According to DFT (r2SCAN), yttrium-doped Hf₀.₅Zr₀.₅O₂ in the polar Pca2_1 phase, Y on 12.5% of cation sites with compensating V_O on 3.12% of O sites ((111) growth plane, +2% biaxial strain, disorder represented by a single quasi-random Hf₁₄Zr₁₄Y₄O₆₂ supercell) (remark: not checked against measurements; the polar phase is strongly distorted; linear only in small fields) has a mean static permittivity (at fixed strain) of 32.5, a static permittivity normal to the film (at fixed strain) of 30.6, a static permittivity along the long axis a (at fixed strain) of 23.8, a static permittivity along b (at fixed strain) of 30.7 and a static permittivity along the polar axis c (at fixed strain) of 43.1.
At the DFT (r2SCAN) level, wurtzite AlN with Zn on 4.17% of the cation sites and V on 2.08% of the cation sites (stress-free, one quasi-random Al45Zn2VN48 cell, single domain) (remark: the same calculation in r2SCAN+rVV10 missed its lab check) shows a piezoelectric constant d33 of 5.1 pm/V, a piezoelectric constant d31 of -2.1 pm/V, a piezoelectric constant d15 of -2.4 pm/V and a piezoelectric constant d33,f of a clamped film (along c) of 3.94 pm/V.
According to harmonic transition-state theory on r²SCAN+rVV10//rev-vdW-DF2, the reaction MoHI3* → MoI3* + H* on Mo(110) (remark: the same calculation in rev-vdW-DF2 missed its lab check on barriers; a bond is so stretched that an adsorbate may be little more than its pieces) has a log10 of the backward rate constant in s⁻¹ (300 °C, per site at unit coverages) of 9.4.
At the r²SCAN+rVV10 level, the reaction N-H* + HfCp(NMe2)3 → N-Hf(C5H5)(NMe2)2* + HNMe2 (HfCp(NMe2)3 = (cyclopentadienyl)tris(dimethylamido)hafnium) at a full inhibitor layer of benzotriazole (bound by benzotriazole + NH2* → C6H4N3* + NH3; 3.4 per nm²), less one molecule per cell, on amorphous Si₃N₄ with surface densities of 4.3 NH₂ and 4.3 NH per nm² (in-plane cell area 1.16 nm²) (remark: one patch of a glass that a learned potential made; the slab has a lower form) shows a Bader charge of the reacting H atom at the transition state of 0.45 e and a Bader charge of the reacting Hf atom at the transition state of 2.36 e.
According to r²SCAN+rVV10, a freestanding HfO₂ membrane with (001) faces and 6 cation layers, derived from the polar oIII polymorph (Pca2_1) (polar axis [001], 1×2 slab with 2 OH⁻ added to the positively poled face and 2 H⁺ to the negatively poled face, 2 Hf replaced by Lu and 1 O removed per 52 Å² cell, Lu in the outermost cation layer of the negatively poled face) (remark: not checked against measurements) has a mean effective coordination number of Lu of 4.85, a mean bond length of Lu of 2.131 Å, a mean Bader charge of Lu of 2.08 e, a shortest distance from Lu to Lu of 3.69 Å, a shortest distance from Lu to O vacancy of 2.23 Å and a mean change in the bond vectors far from the dopants of 0.01 Å.
According to ωB97M-V//ωB97X-D3(BJ), the gas-phase dissociation WCl5(SMe)⁻ → WCl5⁻ + SMe (remark: not checked against measurements; far from the other functionals) has a dissociation energy at 0 K of 1.76 eV.
According to LDA on r²SCAN+rVV10 geometries, Cd in place of Al at the 180° domain wall on (10-10) in wurtzite AlN (the zigzag inversion boundary IDB*, charge -1, one defect per 93 Å² of wall, wall moving held flat) (remark: not checked against measurements) has a barrier for the same area of wall without the defect of 2.976 eV.
At the r²SCAN+rVV10 level, monoclinic (P21/c) Hf0.5Zr0.5O2 with Ti on 12.5% of the cation sites (clamped to the polar phase's (001) plane at 0% biaxial strain, in its own lowest orientation, one quasi-random Hf14Zr14Ti4O64 cell) shows a mean Bader charge of Ti of 2.35 e, a mean Bader charge of Hf of 2.72 e, a mean Bader charge of Zr of 2.68 e and a mean Bader charge of O of -1.33 e.
At the DFT (r2SCAN) level, an O atom (bonded to 2 In, 1 Ga and 1 Zn at 1.92 to 2.26 Å) in a-InGaZnO (In:Ga:Zn = 2:2:1) (quenched, defect-free, sample ID 7) (remark: such values missed their lab check; a learned potential made the glass) shows a quadrupole coupling C_Q of ¹⁷O of 1.85 MHz and a field-gradient asymmetry η of 0.49.
At the PBEsol ΔSCF on HSE06 geometries level, a Ge atom (bonded to 3 O at 1.75 to 1.78 Å and 1 Ge at 2.44 Å; 0.9 Å into the amorphous GeO2 from the interface) in a stack of GeO₂ film on the Ge(110) substrate (remark: atoms' shifts narrowly missed their lab check; one small model of the interface; includes this model's interface dipole) shows a core-level Ge 2p binding-energy shift (relative to the mean line inside the Ge) of 1.12 eV, an initial-state part of the Ge 2p shift (relative to the mean line inside the Ge) of 0.10 eV and a final-state (screening) part of the Ge 2p shift (relative to the mean line inside the Ge) of 1.02 eV.
At the scalar-relativistic ωB97M-V level, an isolated pair of neutral Be and Co atoms (lowest electronic state found, relative to the separate atoms) (remark: not checked against measurements) shows an interaction energy (0.8 Å apart) of 43.35 eV, an interaction energy (0.9 Å apart) of 25.84 eV, an interaction energy (1 Å apart) of 16.07 eV, an interaction energy (1.1 Å apart) of 9.686 eV, an interaction energy (1.2 Å apart) of 5.799 eV and an interaction energy (1.3 Å apart) of 3.372 eV.
At the r²SCAN-D4//ωB97X-D3(BJ) level, gaseous benzotriazole (remark: this method's mean absolute error is over its lab check's limit; more diffuse functions might bind the anion more; the ion is at best metastable; a dipole-bound anion wouldn't show in this basis) shows an adiabatic electron affinity of 0.10 eV.
According to HSE06-D3(BJ)//r²SCAN+rVV10, the etch reaction CuCl2(s) + DME(g) → CuCl2(DME)(g) (DME = 1,2-dimethoxyethane) of bulk CuCl2 (C2/m) (remark: only r2SCAN+rVV10 has a lab check's verdict) has an overall reaction energy per atom removed of 0.98 eV.
According to r²SCAN ΔSCF, a metal with a share of the trapped electrons at an O vacancy holding one H (charge -1; with two electrons trapped on metals) in amorphous InGaZnO4 of low density (4.75 g/cm³) (remark: not checked against measurements; a learned potential made the glass; some sites may ionize in a larger cell; some sites aren't minima in HSE06; some sites include a lasting rearrangement of the glass; most sites are probably less stable than at charge +1) has a scatter (1σ) of the core-level In 3d binding-energy shift (over 26 sites where that is In) of 0.44 eV.
At the detailed balance with unit sticking on optB88-vdW//rev-vdW-DF2 level, SiH₃N(CH₃)₂ adsorbed at the Ni-terminated (100) face of δ-Ni₂Si, with axes b < a < c (remark: the same calculation in rev-vdW-DF2 missed its lab check on binding energies; some starts fell apart, so it may be short-lived) shows a log10 of the desorption rate constant in s⁻¹ (200 °C) of -3.6, a log10 of the desorption rate constant in s⁻¹ (300 °C) of 0.3 and a log10 of the desorption rate constant in s⁻¹ (400 °C) of 3.0.
According to CCSD(T)//PBE0-D3(BJ), the gas-phase reaction SiH3(iPr) → SiH2 + C3H8 (remark: the same calculation in ωB97M-V missed its lab check) has an activation enthalpy at 298 K (one step) of 277.0 kJ/mol.